Task: estimate the r2SCAN+rVV10 result for rock-salt SrO with 8 Ba for Sr in 16 formula units (one quasi-random cell, stress-free, space group P1) (remark: not checked against measurements).
Answer: O character of the VBM 0.86, Ba character of the VBM 0.13, Sr character of the CBM 0.50 and Ba character of the CBM 0.47

Task: estimate the r2SCAN+rVV10 result for Al-doped anatase TiO<sub>2</sub> with 2 Al substituting for Ti and 1 oxygen vacancy per 32 formula units (most stable ordering identified (C2/m), optimized at zero stress) (remark: not checked against measurements).
Answer: O character of the VBM 0.98 and Ti character of the CBM 0.97

Q: What does r2SCAN+rVV10 give for perovskite SrZrO3 with 1 La for Sr and 1 Li for Sr in 8 formula units (lowest arrangement found, stress-free, space group Pm) (remark: not checked against measurements)?
A: The O character of the VBM is 0.95, the Zr character of the CBM is 0.83, the Sr character of the CBM is 0.09 and the O character of the CBM is 0.07.

Task: estimate the r2SCAN+rVV10 result for a (100) superlattice of anatase TiO2 and SnO2 (3 and 1 cation planes in turn, stress-free, space group Pmma) (remark: not checked against measurements).
Answer: O character of the VBM 0.95 and Ti character of the CBM 0.98

Task: estimate the r2SCAN+rVV10 result for perovskite BaTiO<sub>3</sub>:Bi,Sc (1 Bi_Ba + 1 Sc_Ti per 8 f.u.) (single SQS, zero stress, space group R3m) (remark: not checked against measurements).
Answer: O character of the VBM 0.99, Ti character of the CBM 0.87 and O character of the CBM 0.11

Q: What does r2SCAN+rVV10 give for K/Nb co-doped perovskite CaTiO<sub>3</sub> (4 K_Ca + 4 Nb_Ti per 8 f.u.) (space group P1, single quasi-random configuration, relaxed stress-free cell) (remark: not checked against measurements)?
A: The O character of the VBM is 0.98, the Nb character of the CBM is 0.59, the Ti character of the CBM is 0.32 and the O character of the CBM is 0.07.

Task: estimate the r2SCAN+rVV10 result for perovskite SrZrO3 with 2 Sn for Zr in 8 formula units (one quasi-random cell, stress-free, space group P21/m) (remark: not checked against measurements).
Answer: O character of the VBM 0.96, O character of the CBM 0.39, Sn character of the CBM 0.35, Zr character of the CBM 0.21 and Sr character of the CBM 0.05

Task: estimate the r2SCAN+rVV10 result for perovskite SrZrO3 with 1 Y for Zr and 1 Nb for Zr in 8 formula units (lowest arrangement found, stress-free, space group P-1) (remark: not checked against measurements).
Answer: O character of the VBM 0.86, Y character of the VBM 0.10, Nb character of the CBM 0.54, Zr character of the CBM 0.32 and O character of the CBM 0.11